{"formula": "clean amorphous HfO2 after addition of HF at 10.0 nm⁻²", "case": "recoil ejection of HF from the surface, whole HF group kicked along the outward surface normal, 1 F–Hf bond to the surface, group's F atom 1.84 Å below the topmost atom, 1.19 nm² cell, 0 K", "xc": "r2SCAN molecular dynamics", "remark": "not checked against measurements; a learned potential made the glass", "estimated asymptotic outward kinetic energy of HF for an initial recoil energy of 2.617 eV [eV]": 1.15}